Computed values

With r²SCAN, we obtain for Zn substituting for Ga (14-fold site) in Ir3PtGa4 (P4/mmm) (1 in 16) a DOS near EF (about ±0.4 eV) of 0.236 states/eV per atom.

With HSE06, we obtain for monoclinic Y₂Ag₂ZrTiS₈ (#12) a median optical transition energy E_med of 5.301 eV and a mixing energy relative to YAgZrS₄ and YAgTiS₄ in the Imma structure of 3.740 meV per atom.